DFT results

Calculations on monoclinic CdSe2O5 (P21/c) with r2SCAN+rVV10 yield an energy of formation of -0.96 eV/atom. In the lab, CdSe2O5 (phase not stated) shows a formation enthalpy of -828 kJ/mol (298.15 K).

Calculations on monoclinic ThB2O5 (C2/c) with r2SCAN0 yield an energy of formation of -3.25 eV/atom.

With DFT (r2SCAN), we obtain for Cu2TaPdTe4 (P-42m) an energy of formation of -0.31 eV/atom.

Calculations on cubic Hf (hafnium metal) (P4132) with DFT (r2SCAN) yield an energy of formation of 0.15 eV/atom.

With DFT (r2SCAN), we obtain for cubic Nb3VO4 (Pm-3n) an energy of formation of -2.22 eV/atom.

Calculations on zinc-blende magnesium selenide with hybrid DFT (HSE06) yield an energy of formation of -1.41 eV/atom. Experiment gives MgSe (phase not stated) a formation enthalpy of -65.2 kcal/mol (298 K).

With DFT (r2SCAN), we obtain for Ba2InNbO6 (Fm-3m) an energy of formation of -2.90 eV/atom.

With DFT (r2SCAN), we obtain for rhombohedral PtAg2F (R-3m) an energy of formation of -0.61 eV/atom.

Calculations on orthorhombic Pd3Te (Cmcm) with DFT (r2SCAN) yield an energy of formation of -0.19 eV/atom.

Calculations on monoclinic NaCaHO (Pm) with DFT (r2SCAN) yield an energy of formation of -1.73 eV/atom.

Calculations on Ba2PdHfO6 (Fm-3m) with r2SCAN+rVV10 yield an energy of formation of -2.71 eV/atom.

Calculations on MgNb2O4 (Cc) with DFT (r2SCAN) yield an energy of formation of -2.73 eV/atom.